{"compound": "the reaction CH3CH2CH2* → CH3CH2CH* + H* on Ru(0001)", "method": "rev-vdW-DF2", "remark": "this method missed its lab check", "activation energy from the adsorbed reactant [eV]": 0.22}
{"compound": "bond scission of adsorbed SiBr2 that gives SiBr* and Br* on molybdenum (111)", "method": "optB88-vdW//rev-vdW-DF2", "remark": "the same calculation in rev-vdW-DF2 missed its lab check; a reactant or product has no intact minimum; further bonds break past the saddle", "activation energy from the adsorbed reactant [eV]": 0.03, "apparent activation energy relative to the gas-phase reactant [eV]": -3.67}